DFT results

bare monoclinic ZrO2(-111), surface Zr atom (bonded to 6 O and H; 1.3 Å below the adsorbate-free surface's top heavy atom) beside intact adsorbed trisilylamine, coverage 0.75 per nm² | r2SCAN+rVV10 (remark: at best metastable, as a reacted form is lower) | minimum Zr–O bond length: 2.10 angstrom | maximum Zr–O bond length: 2.18 angstrom | internuclear distance of the zirconium-hydrogen bond: 2.16 angstrom